When Pm-3n Cr3Si(100) on top of I4/mmm Li2CN2(213) is calculated with r2SCAN+rVV10, the shortest distance across is 1.89 Å and the interface dipole is 0.78 eV.
When P63/mmc ZrNi3(10-11) on top of P41212 SiO2(100) is calculated with r2SCAN+rVV10, the shortest distance across is 1.99 Å.
When P63/mmc Ta2GaC(0001) on Cmc21 Bi2SiO5(110) is calculated with r2SCAN+rVV10, the shortest distance across is 2.05 Å and the interface dipole is 1.81 eV.
We ran r2SCAN+rVV10 on P-3m1 PtSe2(0001) on top of R-3m Bi2Se3(0001) and found that its shortest distance across is 3.39 Å and its interface dipole is -0.19 eV.